DFT results

[optB88-vdW//rev-vdW-DF2] the reaction CH3CH2OH* → CH3CHOH* + H* on Rh(111) precovered with 2.5 Me-amd per nm², 1.57 nm² cell, Me-amd: N,N'-dimethylacetamidinate (remark: the same calculation in rev-vdW-DF2 missed its lab check on clean surfaces' barriers; it binds differently on the clean surface; the clean surface's cell may differ in width): transition-state destabilisation relative to the clean surface, both energies referenced to the gas (positive = less stable) = -0.02 eV
[RPBE//rev-vdW-DF2] CH₃CH(CH₃)OH(ads) → CH₃C(CH₃)OH(ads) + H(ads) on acetylacetonate-covered Ru(0001) (2.5 ligands/nm²), 1.59 nm² cell, acac: acetylacetonate (remark: the barrier may be too high, as the path starts above the reactants' lowest state; the clean surface's cell may differ in width): transition-state destabilisation relative to the clean surface, both energies referenced to the gas (positive = less stable) = 0.30 eV